At the HSE06 level, an Al atom (bonded to 4 N at 1.89 to 1.91 Å; 6.0 Å into the Al0.25Ga0.75N from the interface at the Ga face (0001) of Al0.25Ga0.75N) in a stack of Al2O3/Al0.25Ga0.75N(0001) stack (remark: one small model of the interface; the glass has partly ordered) shows an intrinsic-atomic-orbital (IAO) charge of Al (ground state) of 1.08 e. According to LAK on r²SCAN geometries, an H atom (neighbours Ga at 1.67 Å (which has 4 O), Ga at 1.81 Å (4 O); nearest O at 2.28 and 2.35 Å) at interstitial H (charge -1; as H on metal; nearest metals Ga at 1.7 Å, Ga at 1.8 Å, Ga at 2.5 Å, In at 2.8 Å and Ga at 3.2 Å) in a-InGaZnO4 (cooling rate 270 K/ps) (remark: such values missed their lab check, which had only other elements; a learned potential made the glass; usually not the lowest form at this charge; includes a lasting rearrangement of the glass) has a quadrupole coupling C_Q of ²H of 0.055 MHz and a field-gradient asymmetry η of 0.68. At the LAK on r²SCAN geometries level, a Ga atom (bonded to 4 O; 3.19 Å from the defect) at an O vacancy holding one H (charge +1; as H on metal; the missing O was bonded to 2 Ga and 2 Zn; nearest metals Zn at 1.6 Å, Zn at 1.9 Å, Ga at 3.1 Å, Zn at 3.1 Å and Ga at 3.2 Å) in amorphous Ga-Zn-O with Ga:Zn = 1:1 (remark: such values missed their lab check; a learned potential made the glass; includes a lasting rearrangement of the glass) shows a quadrupole coupling C_Q of ⁷¹Ga of 20.4 MHz. According to rev-vdW-DF2, the reaction SiIN(C(CH3)(NCH(CH3)2))(CH(CH3)2)* → iPr-amd* + SiI* on Si-terminated NiSi2(111) (iPr-amd: N,N'-diisopropylacetamidinate) (remark: not checked against measurements) has a reaction energy (each species adsorbed separately) of -0.10 eV.